Computed values

At the DFT (r2SCAN) level, the (101̄0) face of SnTi₂O₆ (space group P3̄1m) (13.0 Å slab) shows an ionization potential of 6.78 eV.
At the hybrid DFT (HSE06) level, Sb(Se) in ordered Cd₀.₂₅Hg₀.₇₅Se₀.₂₅Te₀.₇₅ (space group R3m) (1 in every 4 substituted) shows a computed energy gap between occupied and unoccupied states of 0.000 eV.
At the optB88-vdW level, Geᵢ⁰ in Cu₂Sr₃Ge₃ (space group Cmcm) (32-atom simulation cell, with respect to the elemental phases) (remark: doubtful: it includes the strain energy of another functional's geometry) shows an E_form of 0.47 eV.
At the r²SCAN-L level, a neutral Al vacancy (site 5 of 5) in Ag3Al5 (space group P1) (32-atom cell) shows a density of states within about 0.4 eV of the Fermi energy of 0.336 states/eV per atom.
According to DFT (r2SCAN), the (101̄0) face of AlGa₅N₃As₃ (space group P31m) (16.0 Å slab) (remark: doubtful) has an electron work function of 4.37 eV.
At the DFT (r2SCAN) level, Ti(Zr) in Zr₄Sc (space group C2/m) (1 in every 24 substituted) shows a substitutional energy of 0.23 eV.
At the DFT-LDA level, ZrNiSi (space group Pnma) shows a density of states within about 0.4 eV of the Fermi energy of 0.489 states/eV per atom.
According to hybrid DFT (HSE06), the (110) face of alpha-CV₂ (10.6 Å slab) has a density of states within about 0.2 eV of the Fermi energy of 0.361 states/eV per atom.
At the DFT (PBEsol) level, the (110) face of Pt₅Fe₄ (space group I4/mmm) (22.7 Å slab) shows an electron work function of 5.00 eV.
At the DFT (r2SCAN) level, Se(Te) in Y₄As₃Te (space group Pmmm) (1 in every 4 substituted) shows a unit-cell edge length a of 4.150 Å, a lattice parameter b of 5.883 Å, a unit-cell parameter c of 8.352 Å, a mean dopant–neighbour distance over the 6 closest atoms of 2.959 Å and a volume change per atom of -1.281 %.
At the DFT (r2SCAN) level, the (11-20) surface of MgO (space group P63mc) (8.1 Å film) shows a surface energy γ of 1.52 J/m^2. In experiments on MgO (Fm-3m), the mean surface energy is 1 J/m² (298 K).
At the DFT (r2SCAN) level, RhV₃Hf₂ (space group R3̄m) shows a unit-cell edge length a of 5.133 Å and a unit-cell parameter c of 12.71 Å.
At the hybrid DFT (HSE06) level, Sn(Zn) (site 1 of 5) in Zn₁₅Cu (space group P6̄m2) (1 in every 45 substituted) shows a density of states within about 0.4 eV of the Fermi energy of 0.172 states/eV per atom.
At the PET-OMat-S (machine-learned potential) level, Sn(Si) (site 2 of 2) in YSi₃ (space group I4/mmm) (1 in every 24 substituted) shows a substitutional energy of 0.59 eV.
According to DFT-LDA, Sb(Zn) (site 3 of 7) in ordered Mg₀.₁₂₅Zn₀.₈₇₅S₀.₈₇₅Te₀.₁₂₅ (space group P1) (1 in every 14 substituted) has a computed largest energy gap near the Fermi level of 1.037 eV and a computed energy gap between occupied and unoccupied states of 0.000 eV.
At the DFT (r2SCAN) level, a neutral Co-on-Nb antisite in Nb4CoAs (space group P4/mcc) (24-atom cell) shows a density of states within about 0.4 eV of the Fermi energy of 0.797 states/eV per atom.
At the DFT (r2SCAN) level, the (100) face of Sn₄PSe₃ (space group I4/mmm) (11.6 Å slab) shows a mean NN distance of 2.726 Å, a height difference between the highest and lowest nuclei in the film of 8.851 Å and a shortest interatomic contact of 2.605 Å.
According to HSE12s, a neutral Ti vacancy (14-fold site) in Ti4N (space group Cmmm) (30-atom cell) has a density of states within about 0.4 eV of the Fermi energy of 0.516 states/eV per atom.
According to r²SCAN+D3(BJ), Bi(Sb) (next to 6 Te) in ordered Sb₂S₁.₅Se₀.₅Te (space group Cm) (1 in every 12 substituted) has a substitutional energy of -0.27 eV.
According to rev-vdW-DF2, ordered Sn₁.₅SiGe₀.₅N₄ (space group Cm) (remark: doubtful: it includes the strain energy of another functional's geometry) has a heat of formation of -0.18 eV/atom.
According to r²SCAN+D3(BJ)-ATM, Te substituting for S (site 2 of 2) in Cd2Zn2S3Se (space group Fmm2) (1 in 12) (remark: doubtful: it includes the strain energy of another functional's geometry) has a substitutional energy of 1.13 eV.
At the PET-OMat-S (machine-learned potential) level, ordered RbCl₀.₂I₀.₈ (space group Immm) (remark: without LO-TO splitting) shows a highest optical phonon frequency at Γ of 106 1/cm.
According to hybrid DFT (HSE06), Al(Ga) (12-fold site) in Ga₅PtCa (space group P4/mmm) (1 in every 20 substituted) (remark: doubtful: it includes the strain energy of another functional's geometry) has a substitutional energy of 0.08 eV.
At the MS-B86bl level, AlIn8As9 (space group Cm) (close pair) (remark: doubtful: it includes the strain energy of another functional's geometry) shows a pair binding energy (negative = bound) of -0.019 eV.
At the DFT (PBEsol) level, a (100) film of PtZn3 (about 8 Å thick, with Ni for the outermost Pt) shows a mean NN distance of 2.525 Å, a thickness t measured between outermost atomic centres of 5.545 Å and a shortest interatomic distance between a substituted site and the remainder of the film of 2.452 Å.
According to optB86b-vdW, Cl(O) (2-fold site) in hexagonal potassium lithium sulfate (1 in every 24 substituted) (remark: doubtful: it includes the strain energy of another functional's geometry) has a substitutional energy of 3.11 eV.
According to HISS, TiZrAs (space group I4/mmm) has a computed electronic band gap of 0.00 eV.
At the PET-OMat-S (machine-learned potential) level, V(P)⁰ (site 6 of 6) in ordered In₀.₅Ga₀.₅P₀.₇₅As₀.₂₅ (space group Pm) (32-atom simulation cell, with respect to the elemental phases) shows an E_form of 2.07 eV.
At the DFT (PBEsol) level, a (100) thin film of SnPd₂La₂ (ca. 12 Å thick, in the ordered crystal's own setting, outermost La sites occupied by Y) shows a mean NN distance of 2.865 Å, a thickness t measured between outermost atomic centres of 9.761 Å and a shortest interatomic distance between a substituted site and the remainder of the film of 2.798 Å.
At the HSE12s+SOC level, a (100) film of MgAg2Cu (about 10 Å thick ({110} on the underlying tetragonal axes), with Au for the outermost Ag) shows a computed electronic band gap of 0.00 eV.
At the DFT (r2SCAN) level, the (110) face of SnFeRuZr (space group F4̄3m) (4.4 Å slab) shows a total magnetic moment per atom of 0.46 μ_B/atom.
At the r²SCAN+SOC level, Ti substituting for V in ZrVGe (space group I4/mmm) (1 in 10) shows a density of states within about 0.4 eV of the Fermi energy of 0.593 states/eV per atom.